First-principles data

* a C dangling bond (backed by three Si, a C adatom on the hollow site) near the interface of SiO2 on the polar faces of 4H-SiC (model 4), 0.4 Å into the amorphous SiO2 from interface 1, the Si face, (0001), of 4H-SiC against SiO2: HSE (remark: one site in one model; this method missed its lab check) isotropic part of the C-13 hyperfine tensor on the atom with the most spin, charge state 0 182.9 MHz
* a-InGaZnO (In:Ga:Zn = 3:1:2), In atom (bonded to 5 O; to 6 O without the defect; 3.42 Å from the defect) at an O vacancy holding two H (charge 0; as two H on metals; the missing O was bonded to 1 In, 1 Ga and 2 Zn; nearest metals Zn at 1.9 Å, Ga at 1.9 Å, Zn at 2.2 Å, In at 2.8 Å and Ga at 3.4 Å): r²SCAN (remark: such values missed their lab check, which had only other elements; a learned potential made the glass) ¹¹⁵In quadrupole coupling C_Q (eQV_zz/h) 218 MHz, quadrupolar asymmetry parameter ηQ 0.56